DFT results

At the DFT-r2SCAN level, copper diffusing by the vacancy mechanism in ZrSi2 (zirconium disilicide) (Cmcm) (replacing Zr, paired with a vacancy on the Zr sublattice, axis lengths c < a < b) shows a net atomic charge of Cu from Bader analysis, lowest-energy state of -0.73 e, a local magnetic moment on Cu in the most stable configuration of 0 Bohr magnetons, a ground-state relaxation volume of -4.6 Å^3, a minimum Cu-Si distance in the ground state of 2.26 Å and a minimum Cu-Zr distance in the ground state of 2.88 Å.
According to r²SCAN on r²SCAN+rVV10 geometries, a surface Cu atom (bonded to 8 Cu, and to F of the adsorbate; 0.1 Å above the adsorbate-free surface's top heavy atom; one of 2 alike) beside adsorbed atomic F on bare Cu(100) (coverage 0.99 per nm²) has a Bader effective charge of copper in the ground state of 0.25 e and a Cu Bader charge (core-hole state, incl. hole charge) of 0.73 e.
According to DFT-r2SCAN, Cu on Si's site in Mo3Si (Pm-3n) has a net Bader charge of copper of -0.48 e, a Cu magnetic moment of 0 Bohr magnetons, a relaxation volume of -0.1 Å^3 and a minimum Cu-Mo distance of 2.73 Å.